Calculated properties

Q: What does r²SCAN give for Ba2Sr2As2O [I4/mmm]?
A: The hole mass (harmonic mean over directions) is 0.321 m_e, the shear modulus (Hill average) is 30.69 GPa, the Young's modulus (Hill average) is 75.64 GPa, the elastic constant C11 is 100.2 GPa and the elastic constant C12 is 24.27 GPa.

Task: estimate the GGA-PBEsol result for Cu2AlBSe4 [I-4] (+1.5% uniaxial strain along [001]).
Answer: volume 19 Å³ per atom

Q: What does r2SCAN+SOC give for Ta2V2GeSi [P4mm]?
A: The density of states within about 0.2 eV of the Fermi level is 0.509 states/eV per atom.

Q: What does HSE give for TaZrCN [P63mc] (in the unit cell of TaNbCN)?
A: The calculated band gap is 0.0 eV.